DFT results

## hydroxylated monoclinic HfO$_2$($\bar{1}$11) slab carrying 2.3 bridging and 2.3 terminal OH groups per square nanometer, band of the C-F stretch of CF bonded to C and two F (one mode per cell) at the reacting site after the step OH* + CF3COOH → O2CCF3* + H2O, 1.3 nm² cell
r2SCAN+rVV10 results
remark: such values missed their lab check in r2SCAN+rVV10; the product may have lower forms
harmonic wavenumber: 1199 cm-1
harmonic wavenumber with D in place of H: 1199 cm-1

## the second intermediate in the aqueous cleavage of the Si-Ge bond of Si(OH)F2-GeH3 (a cluster model of SiGe) by HF2⁻, 3 further explicit waters, etchant at 1 mol/L, associative path; at this point: adduct
ωB97M-V/SMD//B3LYP-D4 results
Si-Ge Wiberg bond order (bond to the leaving group): 0.77
intrinsic atomic orbital charge on the central Si: 1.73 e
intrinsic atomic orbital charge on the leaving Ge: 0.01 e

## WS$_2$ (5 layers) in stacking configuration AbA→BcB→CaC→AbA→CaC, sites lettered from the bottom, anions in capitals
optB86b-vdW results
remark: not checked against measurements; this method probably binds layers somewhat too strongly
interlayer binding energy (per interface): 25.10 meV/Å²

## bare Al(111), reaction SiH2Cl2 → SiH2Cl* + Cl* (dissociative adsorption), 1.10 nm² cell
r2SCAN+rVV10 results
remark: not checked against measurements
adsorption energy before reaction (negative if bound): -0.71 eV
reaction energy (from the separated reactants to the product): -0.64 eV
reaction energy (from the separated reactants to the product, at the best site found): -0.83 eV

## F-terminated Si$_{0.5}$Ge$_{0.5}$(100)-(2×1) with one F per dimer atom, etch step (*Si)GeF3 + HF(g) → *SiH + GeF4(g) (HF breaking the last Ge-Si back bond; once the site has reacted with 2 F2), at the Ge that starts bonded to F at 1.70, F at 1.76, F at 1.76, F at 2.27 and Si at 2.37 Å, whose 2.37 Å bond breaks, 1.22 nm² cell
RPBE//r2SCAN+rVV10 results
remark: r2SCAN+rVV10 missed its lab check on barriers; one random arrangement of the alloy
activation barrier (from the adsorbed state): 1.97 eV
transition-state energy (relative to the separated reactants): 2.06 eV
overall barrier (largest rise from any state to a later one, desorption included): 2.06 eV

## one NO molecule interacting with a free-standing graphene sheet with a ring hexavacancy whose 6 edge atoms are each bonded to one H atom, at the transition state for passing through
r2SCAN+rVV10 results
harmonic wavenumber of the guest with the sheet held still (highest mode): 1569 cm-1
harmonic wavenumber of the guest with the sheet held still (2nd highest mode): 279 cm-1
harmonic wavenumber of the guest with the sheet held still (3rd highest mode): 256 cm-1
harmonic wavenumber of the guest with the sheet held still (4th highest mode): 227 cm-1
harmonic wavenumber of the guest with the sheet held still (5th highest mode): 168 cm-1
imaginary wavenumber along the path with the sheet held still: 105 cm-1

## gaseous CuC10H21N2 in the saturated vapor over solid Cu2(C10H21N2)2 (C10H21N2 has SMILES CCC(C)N=C(C)[N-]C(C)CC), molecular crystal, space group C2/c, 2 formula units per primitive cell, an ordered model of a disordered crystal
rev-vdW-DF2 results
remark: this method missed its lab check on differences between like compounds; melting and decomposition are ignored; this method overstates metal-organics' vapor pressures, on average over tenfold; the crystal's structure is less sure, from a coarse mesh; a very soft mode may overstate the entropy and pressure; this functional's sublimation energies depend on the pseudopotentials
mole fraction (at the temperature where the vapor pressure is 1 Torr): 3e-17

## clean W(110) surface after uptake of 10.6 N atoms/nm², reaction NH3(g) → N(surface) + 3/2 H2(g), 0.85 nm² cell
rev-vdW-DF2//r2SCAN+rVV10 results
remark: r2SCAN+rVV10 missed its lab check; a rebuilt layer, which a real surface needn't reach
mean reaction energy (from zero up to this coverage): -0.79 eV

## GaAs, O at the As position complexed with O at the As position, charge +2, C2v symmetry, local vibrational mode: the 2nd highest of 6, shared by the defect's O and O
r²SCAN results
share of the mode's kinetic energy (on one of the defect's two O): 0.46
share of the mode's kinetic energy (on the other of the defect's two O): 0.45
share of the mode's kinetic energy (on a Ga 1.99 Å from the defect's O): 0.04
angle of the motion from a ⟨110⟩ direction (for one of the defect's two O): 7 degrees

## amorphous In-Ga-Zn-O (In:Ga:Zn = 1:4:1), O vacancy (charge +1; the missing O was bonded to 3 Ga; nearest metals Ga at 1.8 Å, Ga at 2.1 Å, Ga at 3.0 Å, Zn at 3.1 Å and Ga at 3.5 Å)
HSE results
remark: not checked against measurements; a learned potential made the glass
energy relative to the mean of the two neighbouring charge states (positive if this form is never stable): 0.84 eV

## beta-Ga$_2$O$_3$ (space group C2/m), O vacancy complexed with Li at the Ga position, charge -1, spin 1/2, on the O site with 3 Ga at a mean 1.91 Å and the Ga site with 6 O at a mean 2.00 Å, about C1 symmetry, nucleus: O with 3 Ga at 1.83 to 1.95 Å, 3.26 Å from the atom with the most spin
HSE results
remark: this charge is never the stable one
principal ¹⁷O hyperfine value (smallest in size): -9.93 MHz
principal ¹⁷O hyperfine value (middle in size): -10.1 MHz
principal ¹⁷O hyperfine value (largest in size): -16.8 MHz
core-polarization part of the isotropic ¹⁷O hyperfine coupling: 1.54 MHz

## H interstitial near where SiO$_2$ meets the (1$\bar{1}$00) face of GaN, 3.3 Å into the amorphous SiO2 from interface 1, bonded to 1 O at charge +1, bonded to 1 Si at charge -1
TASK results
remark: one site in one model; its depth differs with its charge; the same calculation in HSE06 missed its lab check
transition level above valence band of GaN (+1/-1): 2.62 eV

## uptake of one C$_6$H$_9$NO$_6$ molecule by [Zr(OH)$_4$(H$_2$O)$_2$](aq) to produce [Zr(C$_6$H$_6$NO$_6$)(OH)(H$_2$O)$_3$](aq) with loss of 2 H$_2$O, ligand, in any protonation state: nitrilotriacetate
ωB97M-V/SMD//B3LYP-D4 with 12 explicit outer waters results
remark: not checked against measurements, and ωB97M-V/SMD's mean absolute error on binding constants is 2.5 log units; a structure keeps a stray imaginary mode
log10 of the equilibrium constant at 25 °C: 21.9
standard Gibbs energy of reaction at 25 °C: -125.2 kJ/mol

## layered hexagonal (held flat) AlN with C on 4.17% of the anion sites and O on 4.17% of the anion sites, stress-free, Al48C2N44O2 cell
HSE06 on r2SCAN+rVV10 geometries results
remark: this method missed its lab check
calculated band gap (counting any defect levels): 4.53 eV

## amorphous In-Ga-O with In:Ga = 1:5, In atom (neighbours O at 2.11, 2.14, 2.17, 2.17, 2.20 and 2.35 Å; nearest metal Ga at 3.17 Å), defect-free, quenched sample 8
LAK ΔSCF on r2SCAN geometries results
remark: not checked against measurements; a learned potential made the glass
core-level In 3d binding-energy shift (relative to its element's mean in the defect-free film): -0.26 eV

## interfacial diffusion of Zr at the Cu(111)/Ti(0001) coincidence interface, matched at 4:3 surface cells, rotated by 30°, Ti strained by -0.6% and -0.6%
r²SCAN results
remark: this method missed its lab check; an idealized interface
segregation energy from its most stable site in bulk Cu (negative if bound): -0.12 eV